Simulation summary

PBEsol gives BaSn2O3 (space group C2/c, No. 15) a static relative permittivity of 18.4.

r²SCAN gives CaCdHgF6 (space group Imm2, No. 44) (on the lattice of SrCaHgF6) a static relative permittivity of 11.6.

r²SCAN predicts that geikielite (magnesium titanium trioxide) (space group R-3, No. 148) (+3% biaxial strain in the (11-20) plane) has a static relative permittivity of 19.9. Experiment gives unstrained MgTiO3 (R-3) a static permittivity of 17 (ceramic, at 5 GHz).

r²SCAN gives AgInRuH6 (space group P312, No. 149) a static relative permittivity of 19.6.

PBEsol gives silver orthothiophosphate (space group Pmn21, No. 31) (-1% biaxial strain in the (100) plane) (remark: doubtful) a static relative permittivity of 10.1.

PBEsol gives Cs4AuLiAs2 (space group C2/m, No. 12) (remark: doubtful) a static relative permittivity of 14.5.

PBEsol predicts that Cs2ZnSn (space group Cmcm, No. 63) (remark: doubtful) has a static relative permittivity of 15.4.

PBEsol gives Li2TiN2 (space group P-3m1, No. 164) (+2.4% uniaxial strain along [1-100]) (remark: doubtful: two programs disagree under PBEsol) a static relative permittivity of 264.2.

PBEsol predicts that Na3WO3F3 (space group R3, No. 146) (-1.2% uniaxial strain along [0001]) has a static relative permittivity of 6.5.

r²SCAN gives Li2GeSiS4 (space group Fmm2, No. 42) a static relative permittivity of 31.2.

r2SCAN+D3(BJ) predicts that CaBi2ZrO6 (space group R3) (at 1.5 GPa) has a static relative permittivity of 38.2.

r²SCAN predicts that ScBiS2 (space group P1, No. 1) (remark: doubtful) has a static relative permittivity of 20.5.

PBEsol predicts that In2AsPSe6Te2 (space group P1, No. 1) (remark: doubtful) has a static relative permittivity of 24.9.

r²SCAN predicts that AgGaGeSe4 (space group I-4, No. 82) (+1.2% uniaxial strain along [100]) has a static relative permittivity of 10.2.

r²SCAN gives AgBSe2 (space group I-42d, No. 122) a static relative permittivity of 10.3.

r²SCAN gives CsCl-type potassium hydride (+1.2% biaxial strain in the (001) plane) a static relative permittivity of 10.7.

r²SCAN predicts that ZnTiO3 (space group Cmc21) has a static relative permittivity of 119.1. Experimentally, ZnTiO3 (R-3) has a static permittivity of 21 (ceramic, at microwave frequency).

r2SCAN+D4 predicts that RaInO6I (space group P312) has a static relative permittivity of 9.3.

PBEsol predicts that NaBaSF (space group P4/nmm, No. 129) has a static relative permittivity of 11.9.

r²SCAN gives CsRbYInO4 (space group P2/m, No. 10) a static relative permittivity of 14.4.

PBEsol predicts that FrBrCl (space group C2/m, No. 12) (at 2 GPa) has a static relative permittivity of 8.1.

r²SCAN predicts that K2HfH6 (space group P-62m, No. 189) (+0.5% biaxial strain in the (0001) plane) has a static relative permittivity of 7.0.

PBEsol gives Na2Sc2SeTe3 (space group C2) a static relative permittivity of 11.0.

r²SCAN predicts that CsRb3H4Se4 (space group P1, No. 1) has a static relative permittivity of 5.9.